Simulation summary

With ωB97M-V/SMD//B3LYP-D4, we obtain for water attack on cluster-modeled SiGe (GeH(GeH₃)₂-SiH₃) with Ge-Si bond rupture in aqueous solution (adduct-free direct route in pure H₂O, 3 explicit waters in addition to the reactants) (remark: this method missed its lab check; ωB97M-V's barriers for Ge and SiGe are far above those from measured etch rates) a ΔG‡ at 25 °C (maximum rise in G from the reactants or any prior minimum) of 201.9 kJ/mol and a log10 of the pseudo-first-order Eyring rate constant per bond in s⁻¹ at 25 °C in pure water of -22.6.

With ωB97M-V//r²SCAN+rVV10, we obtain for the etch step *AlF3 + *O + HF(g) + HF(g) → *AlF3-F + *O-H + HF(g) (HF splitting its H-F bond over AlF3 and O, with a second HF as the proton's relay) on fluorinated α-Al2O3(1-102), with 8.2 terminal F and 8.2 bridging F per nm² (1.22 nm² slab cell) (remark: not checked against measurements; the surface is metastable, as it has a lower form) a reaction energy at infinite separation of both reactants and products of -1.43 eV.

With r²SCAN+rVV10, we obtain for the reaction Li* + F* + Si(CH3)3(OCH3)(g) → Li vacancy + Li(OCH3)(g) + SiF(CH3)3(g) at a top Li atom (originally bonded to 5 F) on LiF(100) surface (1.18 nm² slab cell) (remark: this method missed its lab check on which materials etch) an overall reaction energy, normalised to the number of atoms removed of 4.36 eV.

Calculations on Au on In's site in zinc-blende InP [F-43m] (neutral, 2 unpaired electrons, 1e20 defects/cm³, 300 K, relaxation-time approximation) with HSE06 (partly with r²SCAN force constants) + T-matrix and Boltzmann transport (remark: the same calculation in r2SCAN missed its lab check; leaves out scattering by the defect's spin or reorientation; from a small supercell, whose images affect the defect strongly) yield a phonon frequency at 50% thermal conductivity accumulation of 2.0 THz and a phonon mean free path (MFP) at which cumulative κ reaches 50% of the total of 85 nm.